Computed values

La<sub>5</sub>O<sub>4</sub>(TeO<sub>3</sub>)<sub>2</sub>I<sub>3</sub> (No. 12) / DFT (r2SCAN) / nearest neighbours (Te–O): 1.85 Å / nearest neighbours (La–O): 2.34 Å / nearest neighbours (La–I): 3.44 Å
Cs<sub>2</sub>EuF<sub>6</sub> (No. 164) / DFT (r2SCAN) / nearest neighbours (Eu–F): 2.13 Å / nearest neighbours (Cs–F): 3.06 Å
Y<sub>2</sub>PdSn (No. 11) / DFT (r2SCAN) / nearest neighbours (Pd–Sn): 2.90 Å / nearest neighbours (Y–Pd): 2.96 Å
InGa14Bi (Amm2) / DFT (r2SCAN) / nearest neighbours (Ga–Ga): 2.66 Å / nearest neighbours (Ga–Bi): 2.92 Å / nearest neighbours (In–Ga): 2.95 Å
Co5IrGa6 (Cmmm) / DFT (r2SCAN) / nearest neighbours (Co–Ga): 2.44 Å / nearest neighbours (Ir–Ga): 2.55 Å
ScAuZnIn (F-43m) / DFT (r2SCAN) / nearest neighbours (Au–In): 2.89 Å / nearest neighbours (Sc–Au): 2.89 Å / nearest neighbours (Sc–Zn): 2.89 Å
YbCuSb (No. 194) / DFT (r2SCAN) / nearest neighbours (Cu–Sb): 2.55 Å / nearest neighbours (Yb–Cu): 3.23 Å
BaFeSn<sub>2</sub>F<sub>8</sub> (No. 2) / r2SCAN+U / nearest neighbours (Fe–F): 1.96 Å / nearest neighbours (Sn–F): 2.08 Å / nearest neighbours (Ba–F): 2.64 Å
LaNiSb<sub>2</sub> (No. 129) / DFT (r2SCAN) / nearest neighbours (Ni–Sb): 2.54 Å / nearest neighbours (Sb–Sb): 3.13 Å / nearest neighbours (La–Ni): 3.30 Å
Zr<sub>2</sub>ON<sub>2</sub> (No. 1) / DFT (r2SCAN) / nearest neighbours (Zr–N): 2.10 Å / nearest neighbours (Zr–O): 2.10 Å
Pt<sub>8</sub>Ag (No. 162) / DFT (r2SCAN) / nearest neighbours (Pt–Ag): 2.79 Å / nearest neighbours (Pt–Pt): 2.79 Å
Sc<sub>2</sub>Te<sub>3</sub> (No. 15) / r2SCAN+rVV10 / nearest neighbours (Sc–Te): 2.89 Å